Calculated properties

1. IrPdO4 (space group Cmmm): AM05 DOS near E_F (about ±0.2 eV) 0.816 states/eV per atom, largest local spin magnetic moment μ_spin 0.000 μB
2. HfPdGe2 (hafnium palladium germanide) (space group P4/mmm, tetragonal): DFT (PBEsol) DOS near E_F (about ±0.2 eV) 0.512 states/eV per atom, mean Fermi velocity ⟨v_F⟩ 5.727 10⁵ m/s, Hill-averaged shear modulus G_H 23.65 GPa, Young's modulus (Voigt–Reuss–Hill average) 67.23 GPa, C11 161.2 GPa, C12 154.2 GPa
3. Sc6TaSbO2 (space group Fm-3m, cubic), at the lattice parameters of Sc6TaNbO2: r2SCAN meta-GGA DOS near E_F (about ±0.2 eV) 1.177 states/eV per atom
4. CsVS2 (cesium vanadium sulfide) (space group C2/c, monoclinic), at the lattice parameters of CsVSe2: DFT-LDA DOS near E_F (about ±0.2 eV) 0.687 states/eV per atom, spin polarisation in the vicinity of the Fermi level -65.59 %, largest local spin magnetic moment μ_spin 0.676 μB